Q: What does HSE06 hybrid DFT give for KOCN (P-3m1)?
A: The calculated bandgap energy is 5.69 eV.

Task: estimate the r2SCAN meta-GGA result for LuPb2 intermetallic (P6222).
Answer: calculated bandgap energy 0.00 eV

Task: estimate the GW (G0W0 from r2SCAN) result for LiTaOF4 (C2).
Answer: calculated bandgap energy 7.85 eV

Task: estimate the r2SCAN+rVV10 result for La2SbCl2 (P-3m1).
Answer: calculated bandgap energy 0.00 eV

Q: What does GGA-PBE give for ZrCu intermetallic (Pm-3m)?
A: The calculated bandgap energy is 0.00 eV.

Q: What does GGA-PBEsol give for LaGeAsO6 (P312)?
A: The calculated bandgap energy is 3.88 eV.

Q: What does HSE06 hybrid DFT give for Cd4AlPS4 (I-4)?
A: The calculated bandgap energy is 2.13 eV.

Q: What does HSE06 hybrid DFT give for Al(IO3)2F (P4bm)?
A: The calculated bandgap energy is 4.60 eV.

Q: What does r2SCAN meta-GGA give for the cadmium platinum oxide CdPtO3 (Cmcm)?
A: The calculated bandgap energy is 1.09 eV.

Q: What does r2SCAN meta-GGA give for Ca2Cu intermetallic (Pnma)?
A: The calculated bandgap energy is 0.00 eV.

Task: estimate the HSE06 hybrid DFT result for Cs2Mg(CO3)2 (R-3m).
Answer: calculated bandgap energy 5.45 eV

Q: What does HSE06 hybrid DFT give for Cs3Nb(O2)4 (I-42m)?
A: The calculated bandgap energy is 4.67 eV.